DFT results

## beta-TeO$_3$
a photodiode's simulation (drift-diffusion, with HSE06's gap and AMSET on r2SCAN's bands) results
photodiode bandwidth: 0.62 GHz
bandwidth-efficiency product: 0.39 GHz
saturation current density: 172.1 A/cm²
quantum efficiency at 355 nm: 63 %

## LaHg2Bi [Fm-3m]
DFT (PBEsol) results
formation energy: -0.52 eV per atom